compound	space group	case	functional	remark	result
Ni2Al3	P-3m1	interstitial Ni, in an open site, not as a dumbbell, lowest such form found	PBEsol + dilute-defect thermodynamics	not checked against measurements	Arrhenius formation energy at 300 °C at exact stoichiometry 0.53 eV; E$_{f}$^eff (300 °C, 0.2 at.% excess Al) 0.84 eV; E$_{f}$^eff (300 °C, 0.2 at.% excess Ni) 0.00 eV
cubic NiSi$_{2}$	Fm$\bar{3}$m, cubic	Ni vacancy (V$_\text{Ni}$)	r2SCAN + dilute-defect thermodynamics	this method missed its lab check on diffusion in compounds; which defect holds an off-stoichiometry is unsure	Arrhenius formation energy at 300 °C at exact stoichiometry 0.61 eV; E$_{f}$^eff (300 °C, 0.2 at.% excess Ni) 1.51 eV; E$_{f}$^eff (300 °C, 0.2 at.% excess Si) 0.02 eV
Al6Re	Cmcm	interstitial Re, Re-Al dumbbell on Al's site, lowest such form found	RPBE + dilute-defect thermodynamics	not checked against measurements	Arrhenius formation energy at 300 °C at exact stoichiometry 2.79 eV; E$_{f}$^eff (300 °C, 0.2 at.% excess Al) 3.79 eV; E$_{f}$^eff (300 °C, 0.2 at.% excess Re) 1.22 eV
Cu3Al	Pmmn	interstitial Cu, in an open site, not as a dumbbell, lowest such form found, with the a axis shorter than b	PBEsol + dilute-defect thermodynamics	not checked against measurements	Arrhenius formation energy at 300 °C at exact stoichiometry 3.23 eV; E$_{f}$^eff (300 °C, 0.2 at.% excess Al) 3.32 eV; E$_{f}$^eff (300 °C, 0.2 at.% excess Cu) 3.13 eV
cubic Al$_{3}$Sc	Pm$\bar{3}$m, cubic	Sc_Al–Al_i defect pair, most stable of the geometries considered	RPBE + dilute-defect thermodynamics	not checked against measurements	Arrhenius formation energy at 300 °C at exact stoichiometry 3.82 eV; E$_{f}$^eff (300 °C, 0.2 at.% excess Al) 4.92 eV; E$_{f}$^eff (300 °C, 0.2 at.% excess Sc) 2.68 eV
Hf2Si	I4/mcm	Hf on Si's site paired with interstitial Si, lowest such form found	r2SCAN + dilute-defect thermodynamics	not checked against measurements	Arrhenius formation energy at 300 °C at exact stoichiometry 7.77 eV; E$_{f}$^eff (300 °C, 0.2 at.% excess Hf) 6.46 eV; E$_{f}$^eff (300 °C, 0.2 at.% excess Si) 8.67 eV
hexagonal Pd$_{2}$Si	P$\bar{6}$2m, hexagonal	Pd vacancy (V$_\text{Pd}$), Wyckoff site with 3 equivalent positions per conventional cell, point symmetry m2m, lowest such form identified	RPBE + dilute-defect thermodynamics	the same calculation in r2SCAN missed its lab check on diffusion in compounds; the crystal distorts easily, so it may depend on the cell	Arrhenius formation energy at 300 °C at exact stoichiometry 0.82 eV; E$_{f}$^eff (300 °C, 0.2 at.% excess Pd) 1.30 eV; E$_{f}$^eff (300 °C, 0.2 at.% excess Si) 0.55 eV
orthorhombic Ni$_{2}$Si	Pnma, orthorhombic	Si interstitial (Si$_\text{i}$), Si-Si dumbbell on the Si site, approximately along ⟨201⟩	RPBE + dilute-defect thermodynamics	not checked against measurements	Arrhenius formation energy at 300 °C at exact stoichiometry 4.26 eV; E$_{f}$^eff (300 °C, 0.2 at.% excess Ni) 4.80 eV; E$_{f}$^eff (300 °C, 0.2 at.% excess Si) 2.67 eV
cubic NiAl	Pm$\bar{3}$m, cubic	Al-on-Ni antisite defect (Al$_\text{Ni}$)	PBEsol + dilute-defect thermodynamics	not checked against measurements	Arrhenius formation energy at 300 °C at exact stoichiometry 2.12 eV; E$_{f}$^eff (300 °C, 0.2 at.% excess Al) 0.79 eV; E$_{f}$^eff (300 °C, 0.2 at.% excess Ni) 2.79 eV
orthorhombic Al$_{2}$Ti	Cmmm, orthorhombic	Al interstitial (Al$_\text{i}$), Al-Al dumbbell centred on Al site, approx. ⟨100⟩ orientation, setting with a shorter than b	RPBE + dilute-defect thermodynamics	not checked against measurements	Arrhenius formation energy at 300 °C at exact stoichiometry 3.60 eV; E$_{f}$^eff (300 °C, 0.2 at.% excess Al) 3.24 eV; E$_{f}$^eff (300 °C, 0.2 at.% excess Ti) 3.96 eV
cubic Al$_{3}$Li	Pm$\bar{3}$m, cubic	Al interstitial (Al$_\text{i}$), Al-Al dumbbell on the Al site, approximately along ⟨001⟩	RPBE + dilute-defect thermodynamics	not checked against measurements	Arrhenius formation energy at 300 °C at exact stoichiometry 2.26 eV; E$_{f}$^eff (300 °C, 0.2 at.% excess Al) 2.24 eV; E$_{f}$^eff (300 °C, 0.2 at.% excess Li) 2.27 eV
cubic RuAl	Pm$\bar{3}$m, cubic	Al vacancy (V$_\text{Al}$)	PBEsol + dilute-defect thermodynamics	the same calculation in r2SCAN missed its lab check on diffusion in compounds; uses lower magnetic states in which it wasn't relaxed	Arrhenius formation energy at 300 °C at exact stoichiometry 3.43 eV; E$_{f}$^eff (300 °C, 0.2 at.% excess Al) 4.00 eV; E$_{f}$^eff (300 °C, 0.2 at.% excess Ru) 2.86 eV
orthorhombic Ru$_{2}$Si	Pnma, orthorhombic	Ru vacancy (V$_\text{Ru}$), multiplicity 4, point symmetry .m., most stable such form found	r2SCAN + dilute-defect thermodynamics	this method missed its lab check on diffusion in compounds	Arrhenius formation energy at 300 °C at exact stoichiometry 1.48 eV; E$_{f}$^eff (300 °C, 0.2 at.% excess Ru) 1.84 eV; E$_{f}$^eff (300 °C, 0.2 at.% excess Si) 1.13 eV
tetragonal Al$_{3}$Ti	I4/mmm, tetragonal	Al vacancy (V$_\text{Al}$), D0_22 phase, 2-fold Wyckoff position with site symmetry 4/mmm	RPBE + dilute-defect thermodynamics	the same calculation in r2SCAN missed its lab check on diffusion in compounds	Arrhenius formation energy at 300 °C at exact stoichiometry 2.11 eV; E$_{f}$^eff (300 °C, 0.2 at.% excess Al) 2.42 eV; E$_{f}$^eff (300 °C, 0.2 at.% excess Ti) 1.81 eV
orthorhombic Rh$_{2}$Si	Pnma, orthorhombic	Si vacancy (V$_\text{Si}$)	PBEsol + dilute-defect thermodynamics	the same calculation in r2SCAN missed its lab check on diffusion in compounds	Arrhenius formation energy at 300 °C at exact stoichiometry 1.71 eV; E$_{f}$^eff (300 °C, 0.2 at.% excess Rh) 0.68 eV; E$_{f}$^eff (300 °C, 0.2 at.% excess Si) 3.46 eV
hexagonal Al$_{5}$W	P6$_{3}$22, hexagonal	Al-on-W antisite defect (Al$_\text{W}$)	r2SCAN + dilute-defect thermodynamics	not checked against measurements	Arrhenius formation energy at 300 °C at exact stoichiometry 1.47 eV; E$_{f}$^eff (300 °C, 0.2 at.% excess Al) 0.00 eV; E$_{f}$^eff (300 °C, 0.2 at.% excess W) 3.27 eV
Al2Sc	Fd-3m	Al vacancy	PBEsol + dilute-defect thermodynamics	the same calculation in r2SCAN missed its lab check on diffusion in compounds	Arrhenius formation energy at 300 °C at exact stoichiometry 1.51 eV; E$_{f}$^eff (300 °C, 0.2 at.% excess Al) 1.98 eV; E$_{f}$^eff (300 °C, 0.2 at.% excess Sc) 1.03 eV
tetragonal Ru$_{2}$Al$_{3}$	I4/mmm, tetragonal	Ru interstitial (Ru$_\text{i}$), most favourable hollow-site position identified, excluding dumbbell configurations	PBEsol + dilute-defect thermodynamics	not checked against measurements; uses lower magnetic states in which it wasn't relaxed	Arrhenius formation energy at 300 °C at exact stoichiometry 6.12 eV; E$_{f}$^eff (300 °C, 0.2 at.% excess Al) 7.22 eV; E$_{f}$^eff (300 °C, 0.2 at.% excess Ru) 5.01 eV
hexagonal Al$_{3}$Y	P6$_{3}$/mmc, hexagonal	Y interstitial (Y$_\text{i}$), Y–Al dumbbell centred on an Al lattice site, axis close to ⟨1-10⟩	r2SCAN + dilute-defect thermodynamics	not checked against measurements	Arrhenius formation energy at 300 °C at exact stoichiometry 5.36 eV; E$_{f}$^eff (300 °C, 0.2 at.% excess Al) 6.58 eV; E$_{f}$^eff (300 °C, 0.2 at.% excess Y) 3.12 eV
cubic PdAl	P2$_{1}$3, cubic	Al_Pd–Pd_i defect pair, most stable of the geometries considered	r2SCAN + dilute-defect thermodynamics	not checked against measurements	Arrhenius formation energy at 300 °C at exact stoichiometry 3.74 eV; E$_{f}$^eff (300 °C, 0.2 at.% excess Al) 2.96 eV; E$_{f}$^eff (300 °C, 0.2 at.% excess Pd) 4.53 eV
rhombohedral Al$_{5}$Mo	R$\bar{3}$c, rhombohedral	Al interstitial (Al$_\text{i}$), aluminum split-interstitial pair on the aluminum sublattice, minimum-energy dumbbell found	RPBE + dilute-defect thermodynamics	not checked against measurements	Arrhenius formation energy at 300 °C at exact stoichiometry 4.28 eV; E$_{f}$^eff (300 °C, 0.2 at.% excess Al) 4.15 eV; E$_{f}$^eff (300 °C, 0.2 at.% excess Mo) 4.65 eV
cubic Mo$_{3}$Al	Pm$\bar{3}$n, cubic	Al vacancy (V$_\text{Al}$)	RPBE + dilute-defect thermodynamics	the same calculation in r2SCAN missed its lab check on diffusion in compounds	Arrhenius formation energy at 300 °C at exact stoichiometry 2.91 eV; E$_{f}$^eff (300 °C, 0.2 at.% excess Al) 3.84 eV; E$_{f}$^eff (300 °C, 0.2 at.% excess Mo) 1.98 eV
Al4Ca	I4/mmm	Al on Ca's site	RPBE + dilute-defect thermodynamics	not checked against measurements	Arrhenius formation energy at 300 °C at exact stoichiometry 0.64 eV; E$_{f}$^eff (300 °C, 0.2 at.% excess Al) 0.00 eV; E$_{f}$^eff (300 °C, 0.2 at.% excess Ca) 3.36 eV